CdPbSTe in R3m by PET-OMAD-S (machine-learned potential) => formation energy from the elements -0.35 eV per atom
CuCoMo2 in Pmm2 by HSE06 (remark: doubtful: it includes the strain energy of another functional's geometry) => formation energy from the elements 0.44 eV per atom
Ni4Pt in I4/m by LDA (remark: doubtful: it includes the strain energy of another functional's geometry) => formation energy from the elements -0.02 eV per atom
AlInZrTa in P4mm by RPA@r2SCAN => formation energy from the elements -0.23 eV per atom
AgSb in Pmma by PET-OMAD-S (machine-learned potential) => formation energy from the elements 0.07 eV per atom
Pd2V5Nb5 in Pmma, 2 + 2 superlattice by PET-OMAD-S (machine-learned potential) => formation energy from the elements -0.05 eV per atom
Ta2WFe in P4/mmm by r²SCAN => formation energy from the elements -0.04 eV per atom
MgTaPt2 in P4/mmm by GGA-PBEsol => formation energy from the elements -0.75 eV per atom
SnSr6SiO2 in P4/mmm, 2 + 2 superlattice by r²SCAN => formation energy from the elements -1.58 eV per atom
ordered InSe0.5S0.5 in P2/m, 1 + 1 superlattice by r²SCAN => formation energy from the elements -0.67 eV per atom
ZnCoGe in Amm2 by GGA-PBEsol => formation energy from the elements -0.14 eV per atom
Co3Ir2 in I4/mmm by vdW-DF-cx (remark: doubtful: it includes the strain energy of another functional's geometry) => formation energy from the elements 0.04 eV per atom
Fe2RbSe2 in I4/mmm by SOGGA (remark: doubtful: it includes the strain energy of another functional's geometry) => formation energy from the elements -0.46 eV per atom
Co2RhIrMo4 in P4/mmm, 1 + 1 superlattice by LDA (remark: doubtful: it includes the strain energy of another functional's geometry) => formation energy from the elements -0.13 eV per atom
aluminium monosulfide in I4/mmm by AM05 (remark: doubtful: it includes the strain energy of another functional's geometry) => formation energy from the elements -0.66 eV per atom
C15 Cr2Ti by r2SCAN+rVV10 => formation energy from the elements 0.07 eV per atom
Pd2Ni2Si in Cmmm, 3 + 3 superlattice by GGA-PBEsol => formation energy from the elements -0.32 eV per atom
A15 Ta3Sb by r2SCAN+SOC (remark: doubtful: it includes the strain energy of another functional's geometry) => formation energy from the elements -0.16 eV per atom
Au2SrBaSi2 in P-6m2, 2 + 2 superlattice by MS-PBEl (remark: doubtful: it includes the strain energy of another functional's geometry) => formation energy from the elements -0.61 eV per atom
Al2SeSBrCl in Pm, 1 + 1 superlattice by rev-vdW-DF2 => formation energy from the elements -1.26 eV per atom
ordered Mg0.5Cd0.5S in I-42d by HSE06 => formation energy from the elements -1.15 eV per atom
ZnRu2Y3 in P4/mmm by GGA-PBEsol => formation energy from the elements -0.33 eV per atom
NiCoW8 in P4/m, 1 + 1 superlattice by PET-OMat-S (machine-learned potential) => formation energy from the elements 0.20 eV per atom
Co2MoCrTi4 in Pmma, 2 + 2 superlattice by GGA-PBEsol => formation energy from the elements -0.24 eV per atom
RhZnTi4 in P4/nmm, 2 + 2 superlattice by PET-MAD-S 1.6 (machine-learned potential) => formation energy from the elements -0.44 eV per atom
MoVGe4 in Cmme, 2 + 2 superlattice by PET-MAD-S 1.6 (machine-learned potential) => formation energy from the elements -0.07 eV per atom
Bi2Zn2Cd in P-3m1 by LDA (remark: doubtful: it includes the strain energy of another functional's geometry) => formation energy from the elements 0.16 eV per atom
HfNiCuAl in P-3m1 by r²SCAN => formation energy from the elements -0.52 eV per atom
Ta2CSeTe, sheet by PET-MAD-S 1.6 (machine-learned potential) (remark: doubtful: it includes the strain energy of another functional's geometry) => formation energy from the elements -0.74 eV per atom
ordered Ba0.5Sr0.5Ir in Pmc21 by PET-OMAD-S (machine-learned potential) => formation energy from the elements -0.13 eV per atom
Sr2In2Sn3 in C2/m by r²SCAN => formation energy from the elements -0.49 eV per atom
Nb2ScHf in Cmm2 by GGA-PBEsol => formation energy from the elements 0.12 eV per atom